With ωB97M-V//ωB97X-D3(BJ), we obtain for gaseous ScCl2(NEt2) (name: dichloro(diethylamido)scandium) an energy of the relaxed cation relative to the cation at the neutral geometry of -0.51 eV and a ΔE<sub>relax</sub> (anion, neutral geometry → anion geometry) of -0.79 eV.
With r²SCAN+rVV10//rev-vdW-DF2, we obtain for the reaction Ru(MeCp)2* → Ru(cyclo[C(CH2)CHCHCHCH])(MeCp)* + H* on Ru(0001) precovered with 1.3 (MeCp) per nm² (1.59 nm² cell) (remark: the same calculation in rev-vdW-DF2 missed its lab check on clean surfaces' barriers; any barrier to entering the layer is left out) an E<sub>TS</sub> relative to the gas-phase reactant of -0.68 eV.